Computed values

Formula & Symmetry & System & Theory & Remark & Result \\
\hline
In-Ga-Zn oxide (amorphous, 5:1:3 metal atomic ratio) & - & random atom, undefected & HSE06 ΔSCF on r2SCAN geometries & not checked against measurements; a learned potential made the glass & XPS binding-energy shift of In 3d from the indium average in the defect-free film (highest value among 12 sites) 0.43 eV; 1-sigma scatter of the indium 3d core-electron binding energy shift (ΔCEBE) across 12 sites 0.22 eV; average In 3d chemical shift for indium bonded to 5 O (7 sites, relative to the mean indium binding energy in the defect-free film) -0.02 eV; average In 3d chemical shift for indium bonded to 6 O (5 sites, relative to the mean indium binding energy in the defect-free film) -0.10 eV; average O 1s chemical shift from the mean oxygen binding energy in the defect-free film (48 sites) -0.04 eV; lowest of 48 site-resolved oxygen 1s binding-energy shifts, with the oxygen mean in the defect-free film taken as zero -0.92 eV \\
a single Cu adatom on Al(111) under 3% of biaxial compression & - & - & r2SCAN+rVV10 & not checked against measurements & ΔE_hop, easy direction 0.044 eV; barrier for replacement of a surface-layer atom by the adatom (exchange process) 0.544 eV \\
Si–Si scission by aqueous NH4⁺/HF2⁻ in Si(SiH3)F2-SiH3 (Si cluster model) & - & 3 extra explicit H2O, [preassociated etchant] = 1 M, associative mechanism & ωB97M-V/C-PCM//B3LYP-D4 & this method missed its lab check; rough, as its top isn't a saddle; B3LYP-D4 and ωB97M-V disagree, so the saddle may be misplaced & log10(k_Eyring/s⁻¹) per bond at 25 °C with 1 mol/L pre-associated etchant 0.6 \\
one extra Mn atom in organosilicate glass (SiCOH) with a 1:1 methyl:Si ratio & - & Fermi level at the middle of the band gap & r2SCAN+rVV10 on r2SCAN geometries & not checked against measurements; the glass is a bond-switching model; a higher charge may be more stable; no lower charge was tried & energetically favoured charge state 0.00 e \\
adsorbate-free Ge(001)-(2×1) & - & reaction Si(SiH3)4(g) → Si(SiH3)3* + SiH3* (dissociative adsorption; the two halves go to facing atoms of two dimer rows) at whichever two nearby dimer atoms give the lowest path (bare Ge and bare Ge), 2.56 nm² supercell & HSE06-D3(BJ)//r2SCAN+rVV10 & not checked against measurements & reactant adsorption energy (negative if bound) -1.37 eV; reaction energy ΔE, separated reactants → product -2.40 eV; ΔE_rxn from the separated reactants to the product, at the most favourable site found -2.79 eV \\
cubic yttrium(III) oxide & Ia-3 & aluminum dopant on an yttrium site paired with hydrogen in an interstitial position (Al_Y–H_i), charge 0, spin 1/2, on the Y site with 6 O at a mean 2.28 Å, about C1 symmetry, nucleus: O with 1 H at 1.90 Å and 3 Y at 2.19 to 2.21 Å, 1.9 Å from the atom with the most spin & DD-PBE0 on HSE06 geometries & this charge is never the stable one & isotropic part of the ¹⁷O hyperfine tensor -69.8 MHz; anisotropic ¹⁷O hyperfine coupling constant b (A∥ = a + 2b) -42.8 MHz; ¹⁷O quadrupole coupling constant -4.14 MHz; Voronoi atomic spin population ρ 0.262 electrons \\
OSG (SiCOH) with one methyl group per three Si atoms (modeled as Si30C10O55H30) & - & reaction Si-CH3 + H2S → Si-SH + CH4 of one molecule with one Si-CH3 bond, pre-reaction complex at one 1.84 Å Si–C bond chosen for a low-energy transition state, attacked Si bonded to 3 O and 1 C, leaving C bonded to 3 H and 1 Si at 111°, 111° and 111° to that bond & r2SCAN+rVV10 & the glass is a bond-switching model & Si–C distance for the scissile bond (attacked to departing atom) 1.84 angstrom; internuclear distance r between the attacked silicon and the sulfur of the attacking molecule 4.13 angstrom; separation of the migrating hydrogen from the molecule-derived sulfur 1.34 angstrom; leaving C–transferred H separation 3.12 angstrom \\
NiF2(110) & - & reaction Ni* + 2 F* + Zn(C2H5)2(g) → Ni vacancy + NiF(C2H5)(g) + ZnF(C2H5)(g) at a top Ni atom (originally bonded to 5 F), 1.20 nm² cell & rev-vdW-DF2//r2SCAN+rVV10 & r2SCAN+rVV10 missed its lab check on which materials etch; another spin state is close in energy & overall reaction energy per atom removed 3.40 eV \\
SiO2(101) (α-cristobalite, single SiOH: 4.9 nm⁻²) & - & C atom (in C4H12NOSi; bonded to N and 3 C) of the adsorbed product of the step O-SiH2(NHtBu)* + OH → O-SiH(NHtBu)(OH)* + H (earlier: SiH2(NHtBu)2 binds at O-H and loses NHtBu as tBuNH2), adsorbed at a surface density of 0.61 × 10¹⁴ per cm² & r2SCAN ΔSCF on r2SCAN+rVV10 geometries & its lab check passed, but had no case like this; the product may have lower forms & EB(C 1s) (adsorbate-free surface E_vac = 0, calibrated to one experimental line) 291.62 eV \\
W(CO)6 on Si(100)-(2×1) with each dimer atom capped by a single F & - & associative (non-dissociative) adsorption at 0.85 nm⁻² & r2SCAN+rVV10 & not checked against measurements & adsorption energy (negative if bound) -0.64 eV \\
reaction in water in which H2O2, acting with the F⁻ anion, oxidizes the Ge–Si bond of GeH3-SiH3 (a molecular model of SiGe) & - & stepwise oxidation by 1 molar preassociated etchant with 3 added explicit waters & ωB97M-V/SMD//B3LYP-D4 & this method missed its lab check; no saddle was found, so a constrained structure stands in for it; in ωB97M-V/SMD it lies below a neighboring minimum, so is no barrier from that side & TS3 free energy referenced to the free reactants (Si-O bond making, 25 °C) 50.1 kJ/mol \\
amorphous InGaZnO4 & - & O atom (bonded to 1 Ga and 3 Zn; 3.43 Å from the defect) at an O vacancy with one H 3.4 Å away (charge -1; as H on metal; the missing O was bonded to 3 In and 1 Ga; the metals nearest to the vacant site are Ga at 1.5 Å, Zn at 1.9 Å, Ga at 2.2 Å, Zn at 3.2 Å and Ga at 3.3 Å) & r²SCAN & such values missed their lab check; a learned potential made the glass; metals trap two of the electrons, and in HSE06 such forms are almost never as stable as charge +1 & ¹⁷O quadrupole coupling C_Q (eQV_zz/h) -2.38 MHz; electric field gradient asymmetry parameter 0.78 \\